{"formula": "Zn₆CuMn", "sg": "P4/mmm", "case": "+2% biaxial strain parallel to (001)", "xc": "OFR2", "magnetic moment [μ_B/atom]": 0.39}
{"formula": "InCrTe₄", "sg": "P2/m", "case": "using the CrAuTe₄ cell parameters", "xc": "HSE06", "magnetic moment [μ_B/atom]": 0.00}
{"formula": "AlCr", "sg": "Fd3̄m", "xc": "HISS", "magnetic moment [μ_B/atom]": 0.00}
{"formula": "VAg₂Cl₅Br", "sg": "I4mm", "xc": "PBEsol", "magnetic moment [μ_B/atom]": 0.15}
{"formula": "In₃Pt₁₂Fe", "sg": "P4/mmm", "xc": "PBEsol", "magnetic moment [μ_B/atom]": 0.28}
{"formula": "Cs2OsCl2Br4", "sg": "I4/mmm", "xc": "PBEsol", "magnetic moment [μ_B/atom]": 0.22}
{"formula": "Ni₇Rh", "sg": "Fm3̄m", "xc": "r2SCAN", "magnetic moment [μ_B/atom]": 0.76}
{"formula": "Al₃Cr", "sg": "I4/mmm", "case": "under uniaxial strain of +1% in the [001] direction", "xc": "LDA", "remark": "not the ground state", "magnetic moment [μ_B/atom]": 0.43}
{"formula": "ordered MnGa₀.₂Al₀.₈", "sg": "P4/mmm", "xc": "LDA", "magnetic moment [μ_B/atom]": 0.97}
{"formula": "Ga₄CoSc₅", "sg": "P4/mmm", "case": "-1% biaxial strain parallel to (001)", "xc": "LDA", "magnetic moment [μ_B/atom]": 0.04}
{"formula": "Ta₂TiSe₄", "sg": "C2/m", "xc": "BLYP", "magnetic moment [μ_B/atom]": 0.18}
{"formula": "Li2InMnSe4", "sg": "P2/m", "xc": "r2SCAN", "magnetic moment [μ_B/atom]": 0.50}
{"formula": "Pd2Ni", "sg": "Pnma", "case": "spins alternating (010) planes", "xc": "PBEsol", "remark": "doubtful", "magnetic moment [μ_B/atom]": 0.00}
{"formula": "InNi₂Co", "sg": "I4̄m2", "xc": "rMS-RPBEl", "magnetic moment [μ_B/atom]": 0.59}
{"formula": "Bi₂NiU", "sg": "P4/nmm", "xc": "HSE06", "remark": "not the ground state", "magnetic moment [μ_B/atom]": 0.58}
{"formula": "VFeCoRh", "sg": "Pmmm", "xc": "LDA", "magnetic moment [μ_B/atom]": 0.28}
{"formula": "AlMnGe", "sg": "Pmmn", "case": "UUDD spin arrangement", "xc": "HSE06", "magnetic moment [μ_B/atom]": 0.00, "measured": "AlMnGe (Cu2Sb type, P4/nmm): saturation moment per atom = 0.567 μB (spontaneous moment)"}
{"formula": "CeLi₃Sb₂", "sg": "P3̄m1", "case": "applied [112̄0]–[11̄00] shear of +3.6%", "xc": "B1WC", "magnetic moment [μ_B/atom]": 0.17}
{"formula": "BaFeSeO6", "sg": "C2", "case": "spins up-up-down-down", "xc": "HSE06", "magnetic moment [μ_B/atom]": 0.00}
{"formula": "Rh₂LaO₆", "sg": "P3̄1m", "xc": "HSE06", "magnetic moment [μ_B/atom]": 0.33}
{"formula": "Co₆FeSb", "sg": "P4/mmm", "xc": "LDA (VWN)", "magnetic moment [μ_B/atom]": 1.14}
{"formula": "VSe", "sg": "P6₃/mmc", "case": "under uniaxial strain of +0.8% in the [11̄00] direction", "xc": "LDA", "remark": "not the ground state", "magnetic moment [μ_B/atom]": 1.30}
{"formula": "Co₅Ir₂", "sg": "R3̄m", "xc": "PBEsol", "magnetic moment [μ_B/atom]": 1.23}
{"formula": "ScTiCu4Ga2", "sg": "P4/mmm", "xc": "PBEsol", "magnetic moment [μ_B/atom]": 0.07}